1. NaCl-type PaN: r2SCAN K_0 234 GPa
2. FePt(001) (P4/mmm) on top of Ge(100) (Fd-3m): r²SCAN+rVV10 shortest interatomic distance across the interface 2.54 angstrom, interface dipole potential 0.610 eV
3. ScRh3(111) (Pm-3m) on top of BeO(0001)A (P63mc): r²SCAN+rVV10 (remark: this method failed a lab check: work of separation) interfacial work of separation 2.03 J m-2
4. ErMg(110) (Pm-3m) on top of PbTiO3(100) (P4mm): r²SCAN+rVV10 shortest interatomic distance across the interface 2.02 angstrom, interface dipole potential 0.142 eV